Calculated properties

Q: What does r²SCAN give for Sr3YbRhO6 in R-3c?
A: The hole mass (in the ab plane) is 5.5 m_e and the hole mass (along c) is 9.1 m_e.

Task: estimate the r²SCAN result for SrB4Se7 in Pmn21.
Answer: hole mass (along b) 1.0 m_e, hole mass (along c) 1.4 m_e and hole mass (along a) 7.7 m_e

Task: estimate the r2SCAN+rVV10 result for Rb3TlCe2Se6 in C2/m.
Answer: hole mass (at 16° from a) 2.1 m_e, hole mass (along b) 3.4 m_e and hole mass (at 16° from the normal to the ab plane) 12 m_e

Q: What does r2SCAN+rVV10 give for Gd2Cs2Se3S in P3m1?
A: The hole mass (in the ab plane) is 0.67 m_e.

Task: estimate the r2SCAN+rVV10 result for C6H5Ag2BrO5S in P21/c.
Answer: hole mass (along c) 1.2 m_e and hole mass (along b) 3.5 m_e

Task: estimate the r²SCAN result for Ta4GdO12 in Pm.
Answer: hole mass (at 7° from c) 2.5 m_e, hole mass (at 7° from the normal to the bc plane) 5.7 m_e and hole mass (along b) 18 m_e

Q: What does r2SCAN+rVV10 give for PdCs4P2S8 in P-1?
A: The hole mass (at 25° from b) is 3.4 m_e, the hole mass (at 19° from c) is 6.0 m_e and the hole mass (at 19° from the normal to the bc plane) is 12 m_e.

Q: What does r²SCAN give for TaMg2N3 in C2/m?
A: The hole mass (along b) is 0.61 m_e, the hole mass (at 2° from a) is 0.62 m_e and the hole mass (at 2° from the normal to the ab plane) is 2.0 m_e.

Q: What does r²SCAN give for ZnSrKF6 in Imma?
A: The hole mass (along a) is 1.4 m_e, the hole mass (along c) is 9.5 m_e and the hole mass (along b) is 10 m_e.

Q: What does r2SCAN+rVV10 give for Cs4CuAgP2 in C2/m?
A: The hole mass (along b) is 0.90 m_e, the hole mass (along c) is 1.4 m_e and the hole mass (along a) is 4.6 m_e.

Task: estimate the r²SCAN result for NbLiAs2O6 in C2.
Answer: hole mass (at 15° from a) 3.5 m_e, hole mass (at 15° from the normal to the ab plane) 3.7 m_e and hole mass (along b) 8.1 m_e

Task: estimate the r2SCAN+rVV10 result for Cd2PdCl8 in C2/m.
Answer: hole mass (at 26° from [101]) 3.5 m_e, hole mass (along b) 4.1 m_e and hole mass (at 13° from [10−1]) 17 m_e

Q: What does r2SCAN+rVV10 give for HfHSeBr in R3m?
A: The hole mass (in the ab plane) is 0.56 m_e and the hole mass (along c) is 1.9 m_e.

Task: estimate the r2SCAN+rVV10 result for Cs2ThI5Cl in I4mm.
Answer: hole mass (in the ab plane) 1.5 m_e and hole mass (along c) 0.85 m_e

Task: estimate the r²SCAN result for ScNaB2O5 in P21/c.
Answer: hole mass (at 7° from the normal to the bc plane) 6.6 m_e, hole mass (along b) 14 m_e and hole mass (at 7° from c) 33 m_e

Task: estimate the r²SCAN result for Cs2KNpO4 in P2/m.
Answer: hole mass (along b) 4.3 m_e

Q: What does r²SCAN give for Ba2BN2H in Pnma?
A: The hole mass (along a) is 1.2 m_e, the hole mass (along b) is 1.7 m_e and the hole mass (along c) is 11 m_e.

Q: What does r2SCAN+rVV10 give for La3NBr6 in Pbca?
A: The hole mass (along c) is 1.7 m_e, the hole mass (along a) is 3.8 m_e and the hole mass (along b) is 34 m_e.

Task: estimate the r2SCAN+rVV10 result for C2H7N7O3 in Fdd2.
Answer: hole mass (along c) 11 m_e, hole mass (along b) 27 m_e and hole mass (along a) 33 m_e

Task: estimate the r2SCAN+rVV10 result for C12H11ClN2O in P21.
Answer: hole mass (along a) 5.4 m_e and hole mass (along b) 7.3 m_e

Task: estimate the r²SCAN result for Tl3LaO6 in P21/m.
Answer: hole mass (along a) 0.92 m_e, hole mass (along b) 1.8 m_e and hole mass (normal to the ab plane) 26 m_e

Task: estimate the r²SCAN result for PtSiSb in Pbca.
Answer: hole mass (along b) 0.22 m_e, hole mass (along c) 0.25 m_e and hole mass (along a) 0.28 m_e

Q: What does r2SCAN+rVV10 give for Cs4PoO4 in P-1?
A: The hole mass (at 12° from [1−1−1]) is 11 m_e and the hole mass (at 10° from [1−11]) is 22 m_e.

Q: What does r²SCAN give for V4YLa3O16 in C222?
A: The hole mass (along b) is 2.8 m_e, the hole mass (along c) is 3.2 m_e and the hole mass (along a) is 4.7 m_e.

Task: estimate the r2SCAN+rVV10 result for C5H11NO in P21/c.
Answer: hole mass (along c) 14 m_e and hole mass (along b) 48 m_e

Q: What does r²SCAN give for WK2O4 in C2/m?
A: The hole mass (at 24° from [101]) is 3.2 m_e, the hole mass (at 6° from [10−1]) is 3.9 m_e and the hole mass (along b) is 5.6 m_e.

Q: What does r2SCAN+rVV10 give for ScKCs2As2 in Ibam?
A: The hole mass (along c) is 0.45 m_e, the hole mass (along a) is 1.4 m_e and the hole mass (along b) is 36 m_e.

Q: What does r²SCAN give for Nb3BaO7N in Cm?
A: The hole mass (along b) is 0.79 m_e.

Task: estimate the r²SCAN result for HgAg2Li2F6 in C2/m.
Answer: hole mass (along [101]) 1.2 m_e and hole mass (along b) 25 m_e

Q: What does r2SCAN+rVV10 give for PHSF2 in P21/c?
A: The hole mass (along c) is 4.1 m_e and the hole mass (along b) is 10 m_e.

Q: What does r2SCAN+U+rVV10 give for MoF4 in Fmmm?
A: The hole mass (along c) is 6.1 m_e and the hole mass (along b) is 11 m_e.

Q: What does r²SCAN give for Ba2NbSbO6 in Pmmn?
A: The hole mass (along c) is 0.56 m_e, the hole mass (along a) is 0.70 m_e and the hole mass (along b) is 1.6 m_e.